DFT (r2SCAN) run on LuP3O9 (space group R32) finished: heat of formation = -2.70 eV atom⁻¹